Calculated properties

[DFT-PBEsol] orthorhombic CsRbPdH₂ in Cmcm: aggregate shear-wave velocity V_S = 1.192 km/s, elastic Debye temperature θ_D = 137.2 K
[HLE17] CoNi, thin (001)-oriented layer, t_film ≈ 8 Å, surface ∥ parent {10-11}_hex, Ir replacing the outermost Co: density of states within about 0.2 eV of the Fermi energy = 1.171 states/eV per atom, spin polarization near E_F = -62.71 %, largest single-site spin moment (m_max) = 1.898 μB